Ta3Sb (tantalum antimonide) (space group Pm-3n)
functional: r2SCAN
stiffness coefficient c11: 386 GPa
stiffness coefficient c12: 106 GPa
stiffness coefficient c44: 68.7 GPa

intermetallic ZrRh5 (space group Cmmm)
functional: r2SCAN
stiffness coefficient c44: 154 GPa
stiffness coefficient c55: 151 GPa
stiffness coefficient c66: 143 GPa

Ta2Te3 (tantalum telluride) (space group P21/m)
functional: r2SCAN+rVV10
stiffness coefficient c44: 60.2 GPa
stiffness coefficient c55: 20.8 GPa
stiffness coefficient c66: 19.7 GPa
stiffness coefficient c15: -9.0 GPa
stiffness coefficient c25: -9.9 GPa
stiffness coefficient c35: -25.2 GPa

Ba2As2S5 (space group Pca21)
functional: r2SCAN+rVV10
stiffness coefficient c11: 42.4 GPa
stiffness coefficient c12: 24.1 GPa
stiffness coefficient c13: 21.6 GPa
stiffness coefficient c22: 50.4 GPa
stiffness coefficient c23: 19.4 GPa
stiffness coefficient c33: 59.0 GPa

Mg2ZnSi2 (space group P-1)
functional: r2SCAN
stiffness coefficient c44: 48.3 GPa
stiffness coefficient c55: 16.7 GPa
stiffness coefficient c66: 24.6 GPa
stiffness coefficient c14: -10.0 GPa
stiffness coefficient c15: 10.7 GPa
stiffness coefficient c16: 14.8 GPa

Ga2ZnSe3S (space group P1)
functional: r2SCAN
stiffness coefficient c11: 68.5 GPa
stiffness coefficient c12: 32.1 GPa
stiffness coefficient c13: 35.8 GPa
stiffness coefficient c22: 67.8 GPa
stiffness coefficient c23: 35.6 GPa
stiffness coefficient c33: 73.0 GPa

Y4Ni2InGe4 (yttrium nickel indium germanide) (space group C2/m)
functional: r2SCAN
stiffness coefficient c46: 6.1 GPa

ScPd6Te (scandium palladium telluride) (space group P4/mmm)
functional: r2SCAN
stiffness coefficient c11: 209 GPa
stiffness coefficient c12: 126 GPa
stiffness coefficient c13: 121 GPa
stiffness coefficient c33: 195 GPa
stiffness coefficient c44: 52.4 GPa
stiffness coefficient c66: 68.2 GPa

C12H12CuN12 (space group C2/c)
functional: r2SCAN+rVV10
stiffness coefficient c46: -0.9 GPa

MgGa2F6 (magnesium gallium fluoride) (space group C2/c)
functional: r2SCAN
stiffness coefficient c11: 68.9 GPa
stiffness coefficient c12: 25.2 GPa
stiffness coefficient c13: 31.6 GPa
stiffness coefficient c22: 28.6 GPa
stiffness coefficient c23: 12.4 GPa
stiffness coefficient c33: 104 GPa

Rb2Nb3Cl9 (space group C2/m)
functional: r2SCAN+rVV10
stiffness coefficient c44: 2.2 GPa
stiffness coefficient c55: 6.0 GPa
stiffness coefficient c66: 5.3 GPa
stiffness coefficient c15: 2.6 GPa
stiffness coefficient c25: -2.1 GPa
stiffness coefficient c35: 2.1 GPa

HoCo2B2 (holmium cobalt boride) (space group I4/mmm)
functional: r2SCAN
stiffness coefficient c11: 364 GPa
stiffness coefficient c12: 108 GPa
stiffness coefficient c13: 79.4 GPa
stiffness coefficient c33: 212 GPa
stiffness coefficient c44: 108 GPa
stiffness coefficient c66: 169 GPa